Simulation summary

## NbBe4C3 (space group R-3m)
r2SCAN results
net moment: 0.00 μB per atom

## Hf6CoGa2 (space group P-62m)
r2SCAN results
net moment: 0.04 μB per atom

## Cs2HfO3 (space group Cmcm)
r2SCANh results
net moment: 0.00 μB per atom

## La2In3 (space group P4/mbm)
r2SCAN results
net moment: 0.00 μB per atom

## Li4Sr3Ti2N6 (space group C2/m)
r2SCAN results
net moment: 0.00 μB per atom

## chalcopyrite CuInTe2
HSEsol results
net moment: 0.00 μB per atom

## TaCoRhAl (space group F-43m)
r2SCAN results
net moment: 0.50 μB per atom

## Mn(OH)Br (space group P3m1)
r2SCAN+rVV10 results
net moment: 0.00 μB per atom

## ZrZnAl2 (space group P42/mmc)
r2SCAN results
net moment: 0.00 μB per atom

## VSiO3 (space group R-3)
r2SCAN results
net moment: 0.00 μB per atom

## defect spinel Zn2Ti3O8
r2SCANh results
net moment: 0.00 μB per atom

## Cr2HF7 (space group I41md)
r2SCAN+U results
net moment: 0.00 μB per atom

## A15 Ta3Au (space group Pm-3n)
r2SCAN results
net moment: 0.11 μB per atom

## CsRbSe (space group Pnma)
PBE results
net moment: 0.00 μB per atom

## Yb3Lu4O9 (space group C2/m)
HSE06 results
net moment: 0.00 μB per atom

## LuVGe (space group P4/nmm)
r2SCAN results
remark: the magnetic order is undecided
net moment: 0.21 μB per atom

## CaIn2S4 (space group Fd-3m)
r2SCAN results
net moment: 0.00 μB per atom

## Na4Ba2O(PO4)2 (space group I4/mmm)
r2SCAN results
net moment: 0.00 μB per atom

## LiPtCrO4 (space group Imma)
PBEsol results
net moment: 0.00 μB per atom

## K4Al3Si3O12Cl sodalite
r2SCAN results
net moment: 0.00 μB per atom

## Sr5Sb3Cl (space group P63/mcm)
PBE results
net moment: 0.00 μB per atom

## Cs2KAg2Cl5 (space group Immm)
HSE06 results
net moment: 0.00 μB per atom

## CsTaF6 (space group Fm-3m)
PBE results
net moment: 0.00 μB per atom

## SiB2P2 (space group I-4)
r2SCAN results
net moment: 0.00 μB per atom